Calculated properties

At the ωB97M(2)//PBE0-D3(BJ) level, the gas-phase reaction Hf(SiMe3)(NMe2)3 → Hf(NMe2)3 + SiMe3 (remark: not checked against measurements) shows a bond dissociation enthalpy at 298 K of 290.7 kJ mol⁻¹.
According to CCSD(T)//ωB97X-D3(BJ), the gas-phase ion-pair formation e⁻ + YH2(NH2) → YH(NH2)⁺ + H⁻ + e⁻ (remark: not checked against measurements) has a thermochemical threshold at 0 K of 8.16 eV.
According to DFT-LDA, Pca2₁ Hf0.5Zr0.5O2 with 6.25% La on cation sites, compensated by vacancies on 1.56% of O sites (uniform cation-plane-crossing switching path through Pbcm (oxygen crosses), (111) film, ε_biax = -3%, one quasirandom Hf15Zr15La2O63 cell) (remark: not checked against measurements) has a ferroelectric switching energy barrier of 109.5 meV per formula unit, an energy of the switched state relative to the initial state, with the dopant sites unchanged of 14.0 meV per formula unit and a P_s along c (ΔP/2) of 63.5 μC/cm2.
At the RPBE//r²SCAN+rVV10 level, the reaction Cr* + NbF5(g) → [1 Nb in Cr's place, with 2 F adsorbed]* + CrF3(g) at a top Cr atom (originally bonded to 5 O) on clean Cr2O3(01-12) surface (surface unit cell of 1.32 nm²) (remark: not checked against measurements) shows a ΔE_conv of 0.49 eV.